Computed values

| formula | case | method | remark | result |
|---|---|---|---|---|
| yttrium-doped wurtzite GaN (33.3% of cation sites) | film orientation (0001), +1% biaxial strain, single quasi-random Ga₃₂Y₁₆N₄₈ supercell, lowest unconstrained path located for switching 48 formula units | r2SCAN+rVV10 | - | transition-state cell volume normalised by the number of cation sites 26.92 Å3; axial ratio c/a at the transition state 1.538; calculated electronic band gap (at the transition state) 1.91 eV |
| NH₃ adsorbed on a freestanding MoS₂ monolayer with one S vacancy per 16 top-layer S sites | coverage 0.72 × 10¹⁴ cm⁻², molecular state | RPBE-D3//r2SCAN+rVV10 | not checked against measurements | ΔE_ads (negative means binding) -0.15 eV |
| the reaction SiH4* → SiH3* + H* on Mo(110) precovered with 1.7 (CH3)3CN per nm² | 1.75 nm² cell | r2SCAN+rVV10//rev-vdW-DF2 | the same calculation in rev-vdW-DF2 missed its lab check on clean surfaces' barriers; an adsorbed state may be short-lived; it may split as it lands; no saddle was found on the path | Ea along the proposed path (from the adsorbed reactant) 0.00 eV |
| pristine (001) facet of C54-type TiSi₂ | C atom (in C8H21N2Si; bonded to N and 3 C; one of 2 alike) of reacted SiH2(NHtBu)2 (split into C8H21N2Si (on Si and Ti) and H (on Si)), 0.64 nm⁻² coverage | RPBE ΔSCF on r2SCAN+rVV10 geometries | its lab check passed, but had no case like this; the thin slab distorts; the surface is metastable, as it has a lower form; other products may be lower; the hole is probably overscreened in this small cell | C 1s binding energy (referenced to the Fermi level, calibrated to one measured line) 286.78 eV |
| a free-standing (111) film of 5 cation layers cut from cubic (Fm-3m) HfO2 | bare, held to its symmetry | r2SCAN+rVV10 | not checked against measurements; keeps its phase only while its symmetry is held | surface stress σs parallel to the 7.13 Å side of the cell (+ tensile, − compressive) 6.21 N/m; diagonal component of the surface stress tensor perpendicular to the 7.13 Å lattice vector (tension taken as positive) 6.20 N/m; absolute off-diagonal component of the surface stress tensor, with one axis along the 7.13 Å cell edge 0.01 N/m |
| amorphous InGaZnO₄ (a-InGaZnO₄) | Ga atom (bonded to 4 O; 3.75 Å from the defect) at an O vacancy holding one H (charge -1; as H on metal; the missing O was bonded to 2 Ga and 1 Zn; nearest metals Ga at 1.6 Å, Zn at 1.6 Å, Ga at 1.9 Å, Zn at 3.6 Å and Ga at 3.8 Å) | r2SCAN | not checked against measurements; a learned potential made the glass; metals trap two of the electrons, and in HSE06 such forms are almost never as stable as charge +1; includes a lasting rearrangement of the glass; without the cell's charged background, about 0.2 eV higher per unit of positive charge; with the core hole its sign may differ | initial-state Ga 1s core-level shift (CLS) from the mean Ga binding energy in the defect-free film 0.07 eV; change in the atom's initial-state Ga 1s binding energy on introducing the defect -0.12 eV |
| a-SiO₂ with an OH site density of 4.1 sites/nm² | MoO2Br2 adsorbed on a full inhibitor layer of (dimethylamino)trimethylsilane (bound by SiMe3(NMe2) + H* → SiC3H9* + C2H7N; 2.8 per nm²), 1.45 nm² surface unit cell | ωB97M-V//r2SCAN+rVV10 | not checked against measurements; one patch of a glass that a learned potential made; the slab has a lower form | molecular adsorption energy (negative if bound) -0.51 eV |
| a-In–Ga–Zn–O with cation ratio In:Ga:Zn = 2:1:1 | Ga atom (bonded to 4 O; 3.80 Å from the defect) at interstitial H (charge +1; as a hydroxyl; nearest metals Ga at 2.5 Å, Zn at 2.6 Å, In at 2.7 Å, Zn at 2.8 Å and In at 3.0 Å) | HSE06 on r2SCAN geometries | such values missed their lab check; a learned potential made the glass; includes a lasting rearrangement of the glass | quadrupole interaction constant C_Q of the ⁷¹Ga nucleus 12.0 MHz |